At the HSE06 level, CuAgCdGeSTe3 [P1, No. 1] shows a ΔH_mix relative to Cu2CdGeSTe3 (Cm) and Ag2CdGeSTe3 (Cm) of 1.550 meV atom⁻¹.